{"formula": "IrTi7", "sg": "P2/m", "xc": "vdW-DF", "computed energy gap [eV]": 0.0}
{"formula": "Ba2SrLu4O9", "sg": "R32", "case": "at 5 GPa", "xc": "HSE06 hybrid DFT", "computed energy gap [eV]": 4.8}
{"formula": "Fe5Co2Ni5", "sg": "C2/m", "xc": "optPBE-vdW", "computed energy gap [eV]": 0.0}
{"formula": "Cr5B3", "sg": "I4/mcm", "case": "at a pressure of 3 GPa", "xc": "HSE06 hybrid DFT", "computed energy gap [eV]": 0.0, "measured": "Cr5B3 (I4/mcm) at ambient pressure: band gap = 0 eV (metallic, no gap)"}